Computed values

Ru [P63/mmc], Ti-S pair (Ti on Ru's site and S on Ru's site), 96-site supercell, 3.75 Å apart, on lattice sites 4.27 Å apart, sharing 3 host neighbours
functional: PBEsol on rescaled r2SCAN geometries
remark: the same calculation in r2SCAN missed its lab check on indium's pairs in Cu and Ag
Eb (positive if bound): -0.054 eV

one cesium atom on an unsupported 1T-HfSe2 monolayer with two selenium vacancies, one on each side, at the closest possible distance
functional: HSE06+rVV10 on r2SCAN+rVV10 geometries
remark: the same calculation in r2SCAN+rVV10 missed its lab check; the empty opening is metastable
depth of the deepest binding site below the free-atom energy (positive if bound): 2.73 eV
transition-state energy relative to the isolated atom, for passage through the sheet: 0.27 eV
energy of the lowest-energy site referenced to the adatom on the pristine sheet: 0.07 eV
relative energy of the pass-through transition state (zero: adatom on pristine sheet): 3.07 eV

Mo [Im-3m], Ni-O pair (Ni on Mo's site and interstitial O), 108-site supercell, 1.95 Å apart, sharing no host neighbours, O beside 5 Mo
functional: r²SCAN
remark: not checked against measurements; the interaction reaches far, so further shells and periodic images may matter
Eb (positive if bound): 1.168 eV

ruthenium aluminide (RuAl) [Pm-3m], Cu_Ru + O_i defect complex, CsCl-type structure, 108-site supercell
functional: PBEsol on rescaled r2SCAN geometries
remark: not checked against measurements; the interaction reaches far, so further shells and periodic images may matter
E_bind for the most energetically favourable geometry found (positive if bound): 0.075 eV

aluminum (Al) [Fm-3m], W_Al + O_i defect complex, 108 atoms in the defect-free supercell
functional: PBEsol on rescaled r2SCAN geometries
remark: not checked against measurements; may not be converged with the k-mesh
E_bind for the most energetically favourable geometry found (positive if bound): 0.044 eV

one Sc atom on a free-standing 1H-MoSe2 monolayer with an Se tetravacancy, two adjacent sites vacant in both the top and bottom faces
functional: HSE06+rVV10 on r2SCAN+rVV10 geometries
remark: the same calculation in r2SCAN+rVV10 missed its lab check
depth of the deepest binding site below the free-atom energy (positive if bound): 5.75 eV
transition-state energy relative to the isolated atom, for passage through the sheet: -4.70 eV
energy of the lowest-energy site referenced to the adatom on the pristine sheet: -4.15 eV
relative energy of the pass-through transition state (zero: adatom on pristine sheet): -3.09 eV

one tin atom on an unsupported, defect-free monolayer of 1T-PtSe2
functional: HSE06+rVV10 on r2SCAN+rVV10 geometries
remark: the same calculation in r2SCAN+rVV10 missed its lab check; may not be converged; at its deepest site the atom has taken the place of one Pt, which it pushed off
depth of the deepest binding site below the free-atom energy (positive if bound): 2.40 eV

Cs single atom + V_Te(top) in free-standing 1H-MoTe2 monolayer
functional: r2SCAN+rVV10
remark: this method missed its lab check
depth of the deepest binding site below the free-atom energy (positive if bound): 2.89 eV
transition-state energy relative to the isolated atom, for passage through the sheet: 2.18 eV
adsorption energy at the most stable site relative to bulk Cs, negative if more stable than the bulk: -2.11 eV
transition-state energy for passing through the sheet, relative to bulk Cs: 2.96 eV
energy of the lowest-energy site referenced to the adatom on the pristine sheet: -1.17 eV
relative energy of the pass-through transition state (zero: adatom on pristine sheet): 3.90 eV

one O atom on free-standing graphene with a single C vacancy whose 3 rim atoms are replaced by N
functional: rev-vdW-DF2 on r2SCAN+rVV10 geometries
remark: barely checked against measurements
energy released on binding the free atom at its most stable site: 3.30 eV
adsorption energy referenced to ½ O2, at the deepest site: -0.23 eV
deepest-site energy referenced to an adatom on the defect-free sheet: -1.12 eV

Ga adatom on free-standing 1H-MoSe2 monolayer with a MoSe_3 vacancy cut from the upper face, one Mo removed with three of its Se neighbours
functional: RPBE on r2SCAN+rVV10 geometries
remark: the same calculation in r2SCAN+rVV10 missed its lab check
depth of the deepest binding site below the free-atom energy (positive if bound): 2.41 eV
transition-state energy relative to the isolated atom, for passage through the sheet: -1.71 eV
energy of the lowest-energy site referenced to the adatom on the pristine sheet: -1.83 eV
relative energy of the pass-through transition state (zero: adatom on pristine sheet): -1.13 eV

nickel monosilicide (NiSi) [Pnma], gallium–oxygen pair, where gallium replaces silicon and oxygen is displaced from the center of a vacant nickel site,, MnP-type lattice, 96-site simulation cell, pair at r = 2.03 Å, nominal site separation 2.31 Å, coordination shells share no host atoms, 2 Si around O
functional: PBEsol on rescaled r2SCAN geometries
remark: not checked against measurements; may include binding to the vacancy beside O
Eb (positive if bound): 0.096 eV

copper (Cu) [Fm-3m], complex of two magnesium atoms replacing two copper atoms, separated by 3.54 Å, their lattice sites by 3.57 Å, 4 host atoms adjacent to both, 108-site supercell
functional: RPBE on rescaled r2SCAN geometries
remark: the same calculation in r2SCAN missed its lab check on indium's pairs in Cu and Ag
Eb (positive if bound): 0.027 eV

graphene (free-standing) with a divacancy whose 4 rim atoms are O instead of C, plus one Cl atom
functional: r2SCAN+rVV10
remark: barely checked against measurements
energy released on binding the free atom at its most stable site: 1.70 eV
adsorption energy referenced to ½ Cl2, at the deepest site: -0.41 eV
deepest-site energy referenced to an adatom on the defect-free sheet: -0.81 eV

cobalt (Co) [Fm-3m], Ti_Co + N_i defect complex, 108 atoms in the defect-free supercell
functional: RPBE on rescaled r2SCAN geometries
remark: not checked against measurements
E_bind for the most energetically favourable geometry found (positive if bound): 0.372 eV

Re adatom on free-standing 1H-MoSe2 monolayer with a MoSe_3 vacancy cut from the upper face, one Mo removed with three of its Se neighbours
functional: rev-vdW-DF2 on r2SCAN+rVV10 geometries
remark: the same calculation in r2SCAN+rVV10 missed its lab check
depth of the deepest binding site below the free-atom energy (positive if bound): 7.79 eV
energy of the lowest-energy site referenced to the adatom on the pristine sheet: -6.38 eV

one Sc atom on free-standing pristine monolayer 1T-HfSe2
functional: r2SCAN+rVV10
remark: this method missed its lab check; may not be converged
depth of the deepest binding site below the free-atom energy (positive if bound): 3.95 eV
transition-state energy relative to the isolated atom, for passage through the sheet: -1.31 eV
adsorption energy at the most stable site relative to bulk Sc, negative if more stable than the bulk: 0.25 eV
transition-state energy for passing through the sheet, relative to bulk Sc: 2.89 eV

nickel monoaluminide (NiAl) [Pm-3m], complex of substitutional Cu_Ni with off-centre O_Ni, CsCl prototype, 108-site cell, d_pair = 5.71 Å, d_sites = 4.96 Å, no host atom neighboring both defects, O adjacent to 4 Al + 1 Ni
functional: PBEsol on rescaled r2SCAN geometries
remark: not checked against measurements; may include binding to the vacancy beside O
Eb (positive if bound): 0.009 eV